Computed values

## CsNaLiLaI6 in R3
LC-ωPBE results
remark: doubtful: it includes the strain energy of another functional's geometry
mixing energy relative to CsNa2LaI6 and CsLi2LaI6 in the R3 structure: -1.537 meV/atom